Q: What does r2SCAN + T-matrix and Boltzmann transport give for Li on Si's site in 3C-SiC in F-43m (neutral, 3 unpaired electrons, 1e20 defects/cm³, 300 K, relaxation-time approximation) (remark: this method missed its lab check; leaves out scattering by the defect's spin or reorientation; may not be converged in the phonon mesh; the change in the bonds probably reaches beyond the atoms calculated)?
A: The frequency below which phonons carry 50% of the heat is 2.3 THz and the phonon mean free path at 50% cumulative thermal conductivity is 1800 nm.